Calculated properties

Crystal	Case	Theory	Remark	Energy relative to the wurtzite film [meV per formula unit]
planar-constrained hexagonal h-Al0.67Sc0.33N with 8.33% of the cations replaced by B	epitaxial constraint: wurtzite-phase (0001), biaxial strain +3%, single quasirandom configuration, Al28Sc16B4N48	LDA	not checked against measurements	79.8
planar-constrained hexagonal h-GaN with 33.3% of the cations replaced by Y	epitaxial constraint: wurtzite-phase (0001), biaxial strain -2%, single quasirandom configuration, Ga32Y16N48	LDA	not checked against measurements	401.4
planar-constrained hexagonal h-AlN with 33.3% of the cations replaced by In	epitaxial constraint: wurtzite-phase (0001), biaxial strain -1%, single quasirandom configuration, Al32In16N48	HSE06 on r2SCAN+rVV10 geometries	not checked against measurements	582.6
planar-constrained hexagonal h-AlN with 8.33% of the cations replaced by Sc	epitaxial constraint: wurtzite-phase (0001), biaxial strain -1%, single quasirandom configuration, Al44Sc4N48	LDA	not checked against measurements	426.0
planar-constrained hexagonal h-ZnO with 33.3% of the cations replaced by Mg	epitaxial constraint: wurtzite-phase (0001), biaxial strain +2%, single quasirandom configuration, Zn32Mg16O48	HSE06 on r2SCAN+rVV10 geometries	not checked against measurements	135.7
layered hexagonal (held flat) AlN with La on 16.7% of the cation sites	clamped to the wurtzite phase's (0001) plane at -1% biaxial strain, one quasi-random Al40La8N48 cell	HSE06 on r2SCAN+rVV10 geometries	not checked against measurements	461.4
planar-constrained hexagonal h-GaN with 33.3% of the cations replaced by Sc	epitaxial constraint: wurtzite-phase (0001), biaxial strain -1%, single quasirandom configuration, Ga32Sc16N48	r2SCAN+rVV10	not checked against measurements	380.8
planar-constrained hexagonal h-GaN with 41.7% of the cations replaced by Sc	epitaxial constraint: wurtzite-phase (0001), biaxial strain 0%, single quasirandom configuration, Ga28Sc20N48	r2SCAN+rVV10	not checked against measurements	257.7